Task: estimate the GGA-PBE result for CuAu-ordered InGaP2 ((001) plane strained biaxially by -1%).
Answer: direction-averaged hole mass mh (harmonic mean) 0.174 m0

Task: estimate the LDA result for Ga2InN3 (space group No. 119).
Answer: direction-averaged hole mass mh (harmonic mean) 0.251 m0